Calculated properties

1. cubic HgPd$_{2}$Sc [Fm$\bar{3}$m]: the learned potential PET-MAD, at its own relaxed structure and not DFT's average atomic volume calculated with a machine-learning force field (MLFF) 17.50 Å^3/atom, MLIP formation energy -0.694 eV atom⁻¹, energy above competing phases from a machine-learned potential -7 meV per atom